DFT results

According to PBEsol, a neutral Al self-interstitial in ordered In0.8Al0.2N (Cm) (30-atom cell, μi = μi(pure element)) has a defect formation enthalpy ΔHf of 2.65 eV.